At the DFT-r2SCAN level, NiPtSi2 (Pmc21, No. 26) shows a volumetric mass density of 9.56 g cm⁻³, a ΔE vs. competing phases of 8 meV atom⁻¹, a cohesive energy of the solid of 5.50 eV atom⁻¹ and a density of states at the Fermi level of 0.22 per eV per atom. According to DFT-r2SCAN, Zn4BeS5 (I-4m2, No. 119) has a volumetric mass density of 3.87 g cm⁻³, a ΔE vs. competing phases of 22 meV atom⁻¹ and a cohesive energy of the solid of 3.45 eV atom⁻¹.